Relaxed structures from a DFT study of CH3 adsorbed on Ni-terminated δ-Ni2Si(100) (axes b < a < c) precovered with 2.9 CH2CHCH2 per nm²

They can include metastable forms and reference structures, such as a clean host or a free molecule. Learned potentials proposed many of the starting structures, and made any amorphous part.

A slab (C10H18Ni48Si24), relaxed in rev-vdW-DF2 with the first 32 atoms held:
100
Lattice="10.2355 0 0 -0.551 10.2207 0 0 0 22.5" pbc="T T F"
Ni 0.311 1.679 6
Ni 7.85 4.234 6
Ni 5.154 6.789 6
Ni 2.457 9.344 6
Ni 4.737 0.949 6.646
Ni 2.041 3.504 6.646
Ni 9.58 6.059 6.646
Ni 6.883 8.614 6.646
Si 9.008 0.055 6.872
Si 6.311 2.61 6.872
Si 3.615 5.165 6.872
Si 0.918 7.72 6.872
Si 2.542 1.332 7.232
Si -0.155 3.887 7.232
Si 7.384 6.443 7.232
Si 4.687 8.998 7.232
Ni 8.507 2.226 7.459
Ni 5.81 4.782 7.459
Ni 3.114 7.337 7.459
Ni 0.417 9.892 7.459
Ni 6.777 0.401 8.104
Ni 4.081 2.956 8.104
Ni 1.384 5.511 8.104
Ni 8.923 8.067 8.104
Ni 0.762 2.154 8.508
Ni 8.3 4.709 8.508
Ni 5.604 7.264 8.508
Ni 2.907 9.819 8.508
Ni 9.268 0.329 9.154
Ni 6.571 2.884 9.154
Ni 3.874 5.439 9.154
Ni 1.178 7.994 9.154
Si 4.988 1.215 9.247
Si 2.284 3.782 9.348
Si 7.141 8.884 9.317
Si 9.843 6.315 9.352
Si 0.654 10.138 9.749
Si 8.753 2.486 9.776
Si 6.042 5.035 9.777
Si 3.353 7.603 9.752
Ni 2.767 1.583 9.885
Ni 7.633 6.705 9.921
Ni 4.931 9.248 9.892
Ni 0.09 4.136 10.003
Ni 7.201 0.85 10.543
Ni 4.465 3.387 10.563
Ni 1.872 5.99 10.613
Ni 9.373 8.528 10.607
Ni 0.361 1.668 11.026
Ni 7.92 4.321 11.01
Ni 5.133 6.839 11.055
Ni 2.398 9.321 11.098
Ni 4.673 0.899 11.43
Ni 6.853 8.596 11.549
Ni 2.017 3.466 11.598
Ni 9.61 6.049 11.608
Si 6.247 2.577 11.948
Si 8.927 0.011 11.995
Si 0.892 7.696 12.043
Si 3.601 5.08 12.062
Si 2.504 1.305 12.198
Ni 8.463 2.204 12.206
Ni 5.816 4.776 12.206
Si 7.404 6.433 12.25
Si 4.644 8.978 12.191
Si -0.127 3.918 12.41
Ni 3.107 7.325 12.529
Ni 0.344 9.887 12.537
Ni 6.593 0.427 12.904
Ni 4.116 2.829 12.97
Ni 1.456 5.518 13.002
Ni 8.87 8.072 13.001
H 8.521 2.376 14.047
C 9.32 3.18 14.038
C 0 9.889 14.546
H -0.082 2.762 14.621
H 8.861 4.037 14.554
C 2.988 7.325 14.56
H 10.14 0.533 14.74
C 5.802 0.82 14.697
C 5.196 2.154 14.796
H 3.456 5.255 14.807
C 2.607 5.946 14.77
C 3.824 2.404 14.948
H 5.886 2.992 14.947
H 4.017 7.558 14.858
H 2.271 8.097 14.861
C 9.657 8.596 14.864
H 1.018 10.03 14.932
H 5.105 0.022 14.986
C 1.332 5.388 15.009
C 8.29 8.279 14.956
H 7.537 9.068 14.995
H 3.15 1.562 15.126
H 0.135 7.812 15.126
H 6.739 0.751 15.28
H 0.493 6.006 15.339
H 3.5 3.357 15.373
H 1.299 4.353 15.356
H 7.998 7.324 15.397

A slab (C10H18Ni48Si24), relaxed in rev-vdW-DF2 with the first 32 atoms held:
100
Lattice="10.2355 0 0 -0.551 10.2207 0 0 0 22.5" pbc="T T F"
Ni 0.311 1.679 6
Ni 7.85 4.234 6
Ni 5.154 6.789 6
Ni 2.457 9.344 6
Ni 4.737 0.949 6.646
Ni 2.041 3.504 6.646
Ni 9.58 6.059 6.646
Ni 6.883 8.614 6.646
Si 9.008 0.055 6.872
Si 6.311 2.61 6.872
Si 3.615 5.165 6.872
Si 0.918 7.72 6.872
Si 2.542 1.332 7.232
Si -0.155 3.887 7.232
Si 7.384 6.443 7.232
Si 4.687 8.998 7.232
Ni 8.507 2.226 7.459
Ni 5.81 4.782 7.459
Ni 3.114 7.337 7.459
Ni 0.417 9.892 7.459
Ni 6.777 0.401 8.104
Ni 4.081 2.956 8.104
Ni 1.384 5.511 8.104
Ni 8.923 8.067 8.104
Ni 0.762 2.154 8.508
Ni 8.3 4.709 8.508
Ni 5.604 7.264 8.508
Ni 2.907 9.819 8.508
Ni 9.268 0.329 9.154
Ni 6.571 2.884 9.154
Ni 3.874 5.439 9.154
Ni 1.178 7.994 9.154
Si 4.988 1.214 9.235
Si 2.284 3.783 9.347
Si 7.14 8.884 9.316
Si 9.843 6.316 9.355
Si 8.754 2.487 9.775
Si 6.041 5.035 9.781
Si 3.354 7.602 9.752
Si 0.655 10.137 9.75
Ni 2.768 1.584 9.879
Ni 7.632 6.705 9.921
Ni 4.93 9.249 9.896
Ni 0.09 4.137 10.001
Ni 7.2 0.848 10.54
Ni 4.467 3.388 10.56
Ni 1.871 5.989 10.615
Ni 9.37 8.53 10.607
Ni 0.367 1.67 11.021
Ni 7.92 4.321 11.009
Ni 5.13 6.832 11.063
Ni 2.402 9.322 11.104
Ni 4.678 0.911 11.417
Ni 6.847 8.594 11.548
Ni 2.021 3.466 11.598
Ni 9.607 6.051 11.609
Si 8.92 0.007 12.006
Si 6.258 2.575 11.955
Si 0.891 7.697 12.044
Si 3.601 5.079 12.071
Si 2.503 1.303 12.186
Ni 8.475 2.204 12.198
Ni 5.816 4.77 12.219
Si 4.64 8.985 12.193
Si 7.4 6.433 12.251
Si -0.119 3.923 12.409
Ni 3.104 7.324 12.534
Ni 0.34 9.887 12.537
Ni 6.611 0.428 12.903
Ni 4.148 2.815 12.968
Ni 1.457 5.519 13.005
Ni 8.867 8.072 13.004
H 8.547 2.364 14.044
C 9.337 3.173 14.034
C -0.003 9.892 14.546
H -0.059 2.758 14.609
H 8.875 4.024 14.557
C 2.967 7.315 14.566
H 10.135 0.535 14.736
H 3.832 0.778 14.749
C 5.996 0.908 14.746
C 4.661 1.495 14.771
H 3.427 5.241 14.834
C 2.585 5.938 14.785
H 3.998 7.549 14.858
H 2.252 8.09 14.862
C 9.654 8.6 14.867
H 1.014 10.037 14.934
C 4.345 2.841 14.996
C 1.306 5.387 15.013
C 8.287 8.288 14.958
H 7.539 9.084 14.994
H 6.77 1.584 15.144
H 0.13 7.816 15.134
H 3.331 3.086 15.326
H 5.135 3.53 15.307
H 0.463 6.006 15.327
H 5.469 10.15 15.252
H 1.266 4.354 15.366
H 7.99 7.335 15.402

A slab (C10H18Ni48Si24), relaxed in rev-vdW-DF2 with the first 32 atoms held:
100
Lattice="10.2355 0 0 -0.551 10.2207 0 0 0 22.5" pbc="T T F"
Ni 0.311 1.679 6
Ni 7.85 4.234 6
Ni 5.154 6.789 6
Ni 2.457 9.344 6
Ni 4.737 0.949 6.646
Ni 2.041 3.504 6.646
Ni 9.58 6.059 6.646
Ni 6.883 8.614 6.646
Si 9.008 0.055 6.872
Si 6.311 2.61 6.872
Si 3.615 5.165 6.872
Si 0.918 7.72 6.872
Si 2.542 1.332 7.232
Si -0.155 3.887 7.232
Si 7.384 6.443 7.232
Si 4.687 8.998 7.232
Ni 8.507 2.226 7.459
Ni 5.81 4.782 7.459
Ni 3.114 7.337 7.459
Ni 0.417 9.892 7.459
Ni 6.777 0.401 8.104
Ni 4.081 2.956 8.104
Ni 1.384 5.511 8.104
Ni 8.923 8.067 8.104
Ni 0.762 2.154 8.508
Ni 8.3 4.709 8.508
Ni 5.604 7.264 8.508
Ni 2.907 9.819 8.508
Ni 9.268 0.329 9.154
Ni 6.571 2.884 9.154
Ni 3.874 5.439 9.154
Ni 1.178 7.994 9.154
Si 4.997 1.214 9.337
Si 2.284 3.768 9.296
Si 9.83 6.321 9.307
Si 7.135 8.888 9.326
Si 6.066 5.04 9.738
Si 0.669 10.154 9.746
Si 8.738 2.468 9.782
Si 3.356 7.592 9.761
Ni 2.798 1.596 9.913
Ni 7.636 6.712 9.913
Ni 0.064 4.124 9.961
Ni 4.923 9.244 9.954
Ni 1.771 5.927 10.492
Ni 7.174 0.826 10.56
Ni 4.567 3.423 10.616
Ni 9.371 8.58 10.614
Ni 5.232 6.785 11.04
Ni 0.388 1.654 11.08
Ni 7.838 4.307 11.072
Ni 2.47 9.413 11.052
Ni 2.024 3.485 11.517
Ni 9.557 6.058 11.534
Ni 4.732 0.927 11.58
Ni 6.872 8.617 11.567
Si 3.59 5.117 11.955
Si 0.872 7.689 12.002
Si 8.968 0.019 12.099
Si 6.269 2.58 12.094
Ni 3.076 7.287 12.101
Si 2.562 1.342 12.244
Ni 8.504 2.223 12.153
Si -0.175 3.868 12.322
Si 7.389 6.464 12.251
Si 4.688 8.926 12.317
Ni 5.805 4.786 12.541
Ni 0.44 9.875 12.537
Ni 1.395 5.518 12.835
Ni 6.797 0.475 12.97
Ni 4.038 2.987 13.01
Ni 8.932 8.051 12.998
C 0.24 4.275 14.21
C 4.646 8.696 14.276
H 1.016 5.066 14.521
H 5.411 7.946 14.522
C 0.711 9.582 14.524
H 4.768 0.579 14.638
C 5.745 4.758 14.563
C 5.039 10.085 14.623
H 0.602 3.34 14.662
C 4.388 4.289 14.739
H 9.54 4.605 14.684
H 3.615 5.068 14.735
H 3.666 8.4 14.679
H 1.516 8.854 14.682
C 9.605 9.121 14.79
H 1.498 0.356 14.919
H 6.538 4.073 14.891
H 5.918 5.795 14.874
C 6.861 0.27 15.018
C 3.983 2.971 15.036
C 9.172 7.787 14.982
H 8.88 9.92 14.965
H -0.319 7.004 15.151
H 7.044 9.732 15.29
H 7.015 1.268 15.439
H 4.734 2.275 15.416
H 2.969 2.811 15.409
H 8.205 7.622 15.464

A slab (C10H18Ni48Si24), relaxed in rev-vdW-DF2 with the first 32 atoms held:
100
Lattice="10.2355 0 0 -0.551 10.2207 0 0 0 22.5" pbc="T T F"
Ni 0.311 1.679 6
Ni 7.85 4.234 6
Ni 5.154 6.789 6
Ni 2.457 9.344 6
Ni 4.737 0.949 6.646
Ni 2.041 3.504 6.646
Ni 9.58 6.059 6.646
Ni 6.883 8.614 6.646
Si 9.008 0.055 6.872
Si 6.311 2.61 6.872
Si 3.615 5.165 6.872
Si 0.918 7.72 6.872
Si 2.542 1.332 7.232
Si -0.155 3.887 7.232
Si 7.384 6.443 7.232
Si 4.687 8.998 7.232
Ni 8.507 2.226 7.459
Ni 5.81 4.782 7.459
Ni 3.114 7.337 7.459
Ni 0.417 9.892 7.459
Ni 6.777 0.401 8.104
Ni 4.081 2.956 8.104
Ni 1.384 5.511 8.104
Ni 8.923 8.067 8.104
Ni 0.762 2.154 8.508
Ni 8.3 4.709 8.508
Ni 5.604 7.264 8.508
Ni 2.907 9.819 8.508
Ni 9.268 0.329 9.154
Ni 6.571 2.884 9.154
Ni 3.874 5.439 9.154
Ni 1.178 7.994 9.154
Si 2.296 3.767 9.244
Si 9.819 6.334 9.342
Si 5.002 1.211 9.351
Si 7.134 8.879 9.361
Si 0.668 10.148 9.745
Si 8.73 2.466 9.793
Si 6.048 5.031 9.787
Si 3.352 7.588 9.758
Ni 2.792 1.584 9.889
Ni 0.073 4.133 9.886
Ni 7.628 6.705 9.98
Ni 4.921 9.248 9.975
Ni 1.745 5.929 10.513
Ni 7.17 0.839 10.579
Ni 4.543 3.352 10.599
Ni 9.387 8.567 10.614
Ni 7.936 4.335 10.992
Ni 5.248 6.868 11.025
Ni 2.462 9.4 11.043
Ni 0.356 1.654 11.058
Ni 2.002 3.471 11.429
Ni 4.727 0.901 11.606
Ni 9.577 6.078 11.601
Ni 6.89 8.615 11.621
Si 3.605 5.108 11.924
Si 9.005 0.059 12.04
Ni 3.096 7.277 12.093
Si 0.91 7.669 12.073
Si 2.554 1.342 12.203
Ni 8.483 2.277 12.194
Si 6.203 2.52 12.232
Si -0.163 3.901 12.212
Ni 5.823 4.739 12.219
Si 7.422 6.5 12.41
Si 4.673 8.947 12.383
Ni 0.45 9.894 12.518
Ni 1.458 5.375 12.906
Ni 6.897 0.435 12.982
Ni 3.938 3.006 13.008
Ni 9.004 8.119 13.014
H 5.997 4.853 14.067
C 6.757 5.69 14.058
C 4.555 8.985 14.358
C 0.511 9.719 14.534
H 7.638 5.274 14.568
H 6.298 6.497 14.65
H 3.713 9.646 14.611
C 5.88 9.569 14.713
C 3.159 4.248 14.833
C 1.767 4.652 14.753
H 4.388 7.982 14.779
H 6.696 8.853 14.843
H 1.402 9.12 14.762
C 9.475 9.095 14.84
H 1.144 0.541 14.864
H 3.883 5.069 14.882
C 6.66 0.692 15.006
C 3.658 2.948 15.024
H 1.053 3.867 15.028
C 9.234 7.719 15.001
H 8.649 9.785 15.04
H -0.164 7.026 15.109
H 5.815 1.361 15.164
H 2.968 2.148 15.309
H 1.57 5.596 15.287
H 7.612 1.011 15.435
H 4.668 2.864 15.432
H 8.304 7.402 15.476

A slab (C10H18Ni48Si24), relaxed in rev-vdW-DF2 with the first 32 atoms held:
100
Lattice="10.2355 0 0 -0.551 10.2207 0 0 0 22.5" pbc="T T F"
Ni 0.311 1.679 6
Ni 7.85 4.234 6
Ni 5.154 6.789 6
Ni 2.457 9.344 6
Ni 4.737 0.949 6.646
Ni 2.041 3.504 6.646
Ni 9.58 6.059 6.646
Ni 6.883 8.614 6.646
Si 9.008 0.055 6.872
Si 6.311 2.61 6.872
Si 3.615 5.165 6.872
Si 0.918 7.72 6.872
Si 2.542 1.332 7.232
Si -0.155 3.887 7.232
Si 7.384 6.443 7.232
Si 4.687 8.998 7.232
Ni 8.507 2.226 7.459
Ni 5.81 4.782 7.459
Ni 3.114 7.337 7.459
Ni 0.417 9.892 7.459
Ni 6.777 0.401 8.104
Ni 4.081 2.956 8.104
Ni 1.384 5.511 8.104
Ni 8.923 8.067 8.104
Ni 0.762 2.154 8.508
Ni 8.3 4.709 8.508
Ni 5.604 7.264 8.508
Ni 2.907 9.819 8.508
Ni 9.268 0.329 9.154
Ni 6.571 2.884 9.154
Ni 3.874 5.439 9.154
Ni 1.178 7.994 9.154
Si 5.003 1.209 9.339
Si 2.28 3.774 9.324
Si 9.828 6.317 9.274
Si 7.135 8.89 9.357
Si 6.046 5.033 9.743
Si 3.368 7.601 9.749
Si 8.736 2.463 9.798
Si 0.648 10.144 9.783
Ni 2.801 1.606 9.905
Ni 7.619 6.693 9.899
Ni 0.059 4.124 9.964
Ni 4.938 9.251 9.983
Ni 1.781 5.932 10.486
Ni 7.237 0.821 10.608
Ni 4.527 3.438 10.619
Ni 9.301 8.506 10.575
Ni 0.423 1.774 10.999
Ni 7.819 4.29 11.049
Ni 5.237 6.783 11.043
Ni 2.526 9.459 11.035
Ni 9.562 6.035 11.493
Ni 4.748 0.954 11.58
Ni 2.044 3.55 11.584
Ni 6.871 8.588 11.617
Si 0.897 7.761 11.929
Si 6.3 2.595 12.029
Si 3.582 5.161 12.064
Ni 3.098 7.341 12.066
Si 2.559 1.381 12.244
Ni 8.552 2.197 12.214
Si 7.405 6.439 12.226
Ni 0.399 9.946 12.215
Si -0.112 3.936 12.348
Si 8.393 10.152 12.273
Si 4.688 8.971 12.373
Ni 5.797 4.778 12.545
Ni 1.362 5.688 12.879
Ni 6.778 0.498 12.995
Ni 4.064 2.983 13.017
Ni 9.049 7.974 13.01
C 9.526 3.195 14.048
H 8.79 2.34 14.081
C 4.626 8.832 14.34
H 0.194 2.813 14.549
H 9.056 4.003 14.628
C 5.525 4.764 14.559
H 5.311 8.021 14.627
C 0.89 6.231 14.745
H 3.61 8.631 14.711
C 5.126 10.188 14.707
H 4.906 0.732 14.82
H 4.885 5.63 14.775
C 9.783 6.79 14.837
C 4.948 3.467 14.863
H 6.554 4.895 14.92
H 8.964 6.066 14.912
C 6.996 0.278 15.029
C 3.578 3.175 14.992
C 9.445 8.138 15.01
H 5.665 2.673 15.087
H 2.852 3.988 15.072
H 1.676 6.929 15.069
H -0.006 8.871 15.216
H 7.169 9.705 15.209
H 0.974 5.261 15.26
H 3.275 2.225 15.44
H 8.46 8.363 15.425
H 7.236 1.245 15.478
